Calculated properties

We ran PBEsol on Mg2HfPbO6 (Amm2) and found that its electron band mass is 0.41 m₀.
We ran PBEsol on Si$_{2}$N$_{2}$O (disilicon dinitride oxide) (Cmc2$_{1}$) (biaxially strained by -1.6% in the (001) plane) and found that its electron band mass is 0.46 m₀.
We ran GFN1-xTB (tight binding) on AlB$_{5}$N$_{3}$P$_{3}$ (Cm) (biaxially strained by -1.6% in the (001) plane) (remark: doubtful) and found that its electron band mass is 1.62 m₀.
We ran PBEsol on AlN$_{3}$ScY (C2/m) and found that its electron band mass is 0.27 m₀.